Computed values

Q: What does HSE06 give for the (10-11) surface of rhombohedral Ir<sub>3</sub>Sn<sub>4</sub> intermetallic in R-3m, no. 166 (10.7 Å film)?
A: The calculated electronic band gap is 0.0 eV.